Computed values

When substitutional S on Si site 7 (5 Ti and 2 Si neighbours) in plane 1 of the a-Ti₀.₅₀Si₀.₅₀/Si contact (wide sample 3) is calculated with a tunnelling model on HSE06 with spin–orbit coupling, the log10 of the contact resistivity in Ω cm² is -9.25.
When the In_Si defect coordinated to 1 Ti and 4 Si at site 1 in plane 2 of Si/a-Ti₀.₅₀Si₀.₅₀ junction sample 3 is calculated with a tunnelling model on r2SCAN (VASP, relaxed, spin orbit: False), the log10 of the contact resistivity in Ω cm² is -8.70.